amorphous InGaO_x (In/Ga = 1/2), Ga atom (bonded to 5 O; 3.42 Å from the defect) at interstitial H (charge -1; as H on metal; nearest metals Ga at 1.7 Å, Ga at 1.9 Å, In at 3.3 Å, Ga at 3.4 Å and Ga at 3.4 Å) / r²SCAN (remark: not checked against measurements; a learned potential made the glass; usually not the lowest form at this charge; without the cell's charged background, about 0.2 eV higher per unit of positive charge; with the core hole its sign may differ) / initial-state Ga 1s core-level shift (CLS) from the mean Ga binding energy in the defect-free film -0.19 eV / change in the atom's initial-state Ga 1s binding energy on introducing the defect -0.14 eV
non-crystalline In–Ga–Zn oxide with [In]:[Ga]:[Zn] = 3:2:1, Ga atom (bonded to 4 O; 2.33 Å from the defect) at interstitial H (charge +1; as a hydroxyl; nearest metals Ga at 2.3 Å, Zn at 2.5 Å, Ga at 2.7 Å, In at 2.7 Å and Ga at 3.0 Å) / r²SCAN (remark: not checked against measurements; a learned potential made the glass; without the cell's charged background, about 0.2 eV higher per unit of positive charge; with the core hole its sign may differ) / initial-state Ga 1s core-level shift (CLS) from the mean Ga binding energy in the defect-free film 0.34 eV / change in the atom's initial-state Ga 1s binding energy on introducing the defect 0.06 eV
amorphous GaZnO_x (Ga/Zn = 2/1), Ga atom (bonded to 4 O; to 5 O without the defect; 3.47 Å from the defect) at interstitial H (charge +1; as a hydroxyl; nearest metals Zn at 2.4 Å, Zn at 2.5 Å, Ga at 2.6 Å, Zn at 2.7 Å and Ga at 3.0 Å) / r²SCAN (remark: not checked against measurements; a learned potential made the glass; includes a lasting rearrangement of the glass; without the cell's charged background, about 0.2 eV higher per unit of positive charge; with the core hole its sign may differ) / initial-state Ga 1s core-level shift (CLS) from the mean Ga binding energy in the defect-free film 0.33 eV / change in the atom's initial-state Ga 1s binding energy on introducing the defect 0.07 eV
amorphous GaZnO_x (Ga/Zn = 5/1), Ga atom (bonded to 4 O; 3.63 Å from the defect) at interstitial H (charge -1; as H on metal; nearest metals Ga at 1.7 Å, Ga at 1.9 Å, Ga at 2.7 Å, Ga at 3.3 Å and Ga at 3.4 Å) / r²SCAN (remark: not checked against measurements; a learned potential made the glass; usually not the lowest form at this charge; without the cell's charged background, about 0.2 eV higher per unit of positive charge; with the core hole its sign may differ) / initial-state Ga 1s core-level shift (CLS) from the mean Ga binding energy in the defect-free film -0.10 eV / change in the atom's initial-state Ga 1s binding energy on introducing the defect -0.34 eV
amorphous InGaO_x (In/Ga = 2/1), Ga atom (bonded to 4 O; to 5 O without the defect; 3.18 Å from the defect) at an O vacancy holding one H (charge -1; as H on metal; the missing O was bonded to 1 In and 2 Ga; nearest metals In at 1.7 Å, Ga at 1.9 Å, Ga at 2.4 Å, In at 3.2 Å and Ga at 3.4 Å) / r²SCAN (remark: not checked against measurements; a learned potential made the glass; it may ionize in a larger cell; metals trap two of the electrons, and in HSE06 such forms are almost never as stable as charge +1; without the cell's charged background, about 0.2 eV higher per unit of positive charge; with the core hole its sign may differ) / initial-state Ga 1s core-level shift (CLS) from the mean Ga binding energy in the defect-free film -0.18 eV / change in the atom's initial-state Ga 1s binding energy on introducing the defect 0.19 eV
non-crystalline In–Ga–Zn oxide with [In]:[Ga]:[Zn] = 4:1:1, Ga atom (bonded to 4 O; 2.83 Å from the defect) at interstitial H (charge +1; as a hydroxyl; nearest metals In at 2.5 Å, In at 2.6 Å, In at 2.6 Å, In at 2.7 Å and Ga at 2.8 Å) / r²SCAN (remark: not checked against measurements; a learned potential made the glass; without the cell's charged background, about 0.2 eV higher per unit of positive charge; with the core hole its sign may differ) / initial-state Ga 1s core-level shift (CLS) from the mean Ga binding energy in the defect-free film -0.12 eV / change in the atom's initial-state Ga 1s binding energy on introducing the defect 0.10 eV
amorphous GaZnO_x (Ga/Zn = 1/2), Ga atom (neighbours O at 1.81, 1.84, 1.84 and 1.89 Å; nearest metal Zn at 2.74 Å), defect-free quenched configuration #4 / r²SCAN (remark: not checked against measurements; a learned potential made the glass) / initial-state Ga 1s core-level shift (CLS) from the mean Ga binding energy in the defect-free film -0.13 eV
amorphous Ga2O3, Ga atom (bonded to 4 O; 3.19 Å from the defect) at an O vacancy holding one H (charge +1; as H on metal; the missing O was bonded to 3 Ga; nearest metals Ga at 1.8 Å, Ga at 2.1 Å, Ga at 2.4 Å, Ga at 3.2 Å and Ga at 3.5 Å) / r²SCAN (remark: not checked against measurements; a learned potential made the glass; without the cell's charged background, about 0.2 eV higher per unit of positive charge; with the core hole its sign may differ) / initial-state Ga 1s core-level shift (CLS) from the mean Ga binding energy in the defect-free film 0.24 eV / change in the atom's initial-state Ga 1s binding energy on introducing the defect -0.12 eV
amorphous In-Ga oxide (In:Ga = 1:1), Ga atom (bonded to 4 O; to 5 O without the defect; 2.29 Å from the defect) at an O vacancy (charge +2; the missing O was bonded to 1 In and 3 Ga; nearest metals Ga at 2.2 Å, Ga at 2.3 Å, Ga at 2.3 Å, In at 2.7 Å and Ga at 3.0 Å) / r²SCAN (remark: not checked against measurements; a learned potential made the glass; without the cell's charged background, about 0.2 eV higher per unit of positive charge; with the core hole its sign may differ) / initial-state Ga 1s core-level shift (CLS) from the mean Ga binding energy in the defect-free film 0.59 eV / change in the atom's initial-state Ga 1s binding energy on introducing the defect 0.49 eV
amorphous Ga-Zn oxide (Ga:Zn = 1:5), Ga atom (neighbours O at 1.81, 1.82 and 1.83 Å; H at 1.65 Å; nearest metal Zn at 2.89 Å; 1.65 Å from the defect) at an O vacancy holding two H (charge 0; as two H on metals; the missing O was bonded to 1 Ga and 3 Zn; nearest metals Ga at 1.8 Å, Zn at 2.0 Å, Zn at 2.7 Å, Zn at 2.8 Å and Zn at 3.1 Å) / r²SCAN (remark: not checked against measurements; a learned potential made the glass; with the core hole its sign may differ) / initial-state Ga 1s core-level shift (CLS) from the mean Ga binding energy in the defect-free film 0.02 eV / change in the atom's initial-state Ga 1s binding energy on introducing the defect 0.58 eV
non-crystalline In–Ga–Zn oxide with [In]:[Ga]:[Zn] = 1:4:1, Ga atom (bonded to 4 O; 3.75 Å from the defect) at interstitial H (charge +1; as a hydroxyl; nearest metals Ga at 2.4 Å, Zn at 2.5 Å, In at 2.6 Å, In at 2.8 Å and Zn at 3.4 Å) / r²SCAN (remark: not checked against measurements; a learned potential made the glass; without the cell's charged background, about 0.2 eV higher per unit of positive charge; with the core hole its sign may differ) / initial-state Ga 1s core-level shift (CLS) from the mean Ga binding energy in the defect-free film 0.05 eV / change in the atom's initial-state Ga 1s binding energy on introducing the defect 0.09 eV
amorphous In-Ga oxide (In:Ga = 1:5), Ga atom (bonded to 4 O; 2.66 Å from the defect) at an O vacancy holding one H (charge +1; as H on metal; the missing O was bonded to 4 Ga; nearest metals Ga at 1.9 Å, Ga at 2.1 Å, Ga at 2.5 Å, Ga at 2.7 Å and Ga at 3.0 Å) / r²SCAN (remark: not checked against measurements; a learned potential made the glass; the structure isn't a minimum in HSE06; includes a lasting rearrangement of the glass; without the cell's charged background, about 0.2 eV higher per unit of positive charge; with the core hole its sign may differ) / initial-state Ga 1s core-level shift (CLS) from the mean Ga binding energy in the defect-free film -0.21 eV / change in the atom's initial-state Ga 1s binding energy on introducing the defect -0.17 eV
amorphous Ga-Zn oxide (Ga:Zn = 1:1), Ga atom (bonded to 6 O; 2.73 Å from the defect) at interstitial H (charge +1; as a hydroxyl; nearest metals Ga at 2.3 Å, Ga at 2.3 Å, Zn at 2.4 Å, Ga at 2.7 Å and Zn at 3.0 Å) / r²SCAN (remark: not checked against measurements; a learned potential made the glass; includes a lasting rearrangement of the glass; without the cell's charged background, about 0.2 eV higher per unit of positive charge; with the core hole its sign may differ) / initial-state Ga 1s core-level shift (CLS) from the mean Ga binding energy in the defect-free film 0.17 eV / change in the atom's initial-state Ga 1s binding energy on introducing the defect 0.13 eV
non-crystalline In–Ga–Zn oxide with [In]:[Ga]:[Zn] = 2:3:1, Ga atom (bonded to 5 O; 2.50 Å from the defect) at interstitial H (charge +1; as a hydroxyl; nearest metals Ga at 2.4 Å, Ga at 2.5 Å, Ga at 2.6 Å, In at 2.8 Å and Zn at 2.8 Å) / r²SCAN (remark: not checked against measurements; a learned potential made the glass; without the cell's charged background, about 0.2 eV higher per unit of positive charge; with the core hole its sign may differ) / initial-state Ga 1s core-level shift (CLS) from the mean Ga binding energy in the defect-free film 0.16 eV / change in the atom's initial-state Ga 1s binding energy on introducing the defect 0.04 eV
amorphous phase of InGaZnO4 (3 K/ps quench), Ga atom (bonded to 5 O; 2.58 Å from the defect) at an O vacancy (charge 0; the missing O was bonded to 1 In, 1 Ga and 1 Zn; nearest metals Zn at 1.5 Å, In at 1.6 Å, Ga at 2.6 Å, Ga at 3.3 Å and In at 3.7 Å) / r²SCAN (remark: not checked against measurements; a learned potential made the glass; with the core hole its sign may differ) / initial-state Ga 1s core-level shift (CLS) from the mean Ga binding energy in the defect-free film 0.04 eV / change in the atom's initial-state Ga 1s binding energy on introducing the defect 0.15 eV
non-crystalline In–Ga–Zn oxide with [In]:[Ga]:[Zn] = 1:2:1, Ga atom (neighbours O at 1.87, 1.90 and 1.92 Å; H at 1.57 Å; nearest metal Zn at 3.00 Å; 1.57 Å from the defect) at an O vacancy holding one H (charge +1; as H on metal; the missing O was bonded to 2 Ga and 1 Zn; nearest metals Ga at 1.6 Å, Zn at 2.6 Å, Ga at 2.7 Å, Ga at 2.9 Å and Ga at 3.1 Å) / r²SCAN (remark: not checked against measurements; a learned potential made the glass; without the cell's charged background, about 0.2 eV higher per unit of positive charge; with the core hole its sign may differ) / initial-state Ga 1s core-level shift (CLS) from the mean Ga binding energy in the defect-free film 0.40 eV / change in the atom's initial-state Ga 1s binding energy on introducing the defect 0.32 eV
non-crystalline In–Ga–Zn oxide with [In]:[Ga]:[Zn] = 1:3:6, Ga atom (bonded to 4 O; 3.36 Å from the defect) at an O vacancy holding one H (charge -1; as H on metal; the missing O was bonded to 1 Ga and 3 Zn; nearest metals Zn at 1.7 Å, Ga at 1.8 Å, Zn at 2.1 Å, Zn at 2.1 Å and Ga at 3.4 Å) / r²SCAN (remark: not checked against measurements; a learned potential made the glass; it may ionize in a larger cell; metals trap two of the electrons, and in HSE06 such forms are almost never as stable as charge +1; without the cell's charged background, about 0.2 eV higher per unit of positive charge; with the core hole its sign may differ) / initial-state Ga 1s core-level shift (CLS) from the mean Ga binding energy in the defect-free film -0.04 eV / change in the atom's initial-state Ga 1s binding energy on introducing the defect 0.04 eV
amorphous In-Ga-Zn oxide (In:Ga:Zn = 1:3:2), Ga atom (bonded to 4 O; 3.85 Å from the defect) at interstitial H (charge +1; as a hydroxyl; nearest metals Zn at 2.4 Å, In at 2.5 Å, Zn at 2.6 Å, Ga at 2.8 Å and Zn at 3.5 Å) / r²SCAN (remark: not checked against measurements; a learned potential made the glass; without the cell's charged background, about 0.2 eV higher per unit of positive charge; with the core hole its sign may differ) / initial-state Ga 1s core-level shift (CLS) from the mean Ga binding energy in the defect-free film 0.12 eV / change in the atom's initial-state Ga 1s binding energy on introducing the defect 0.07 eV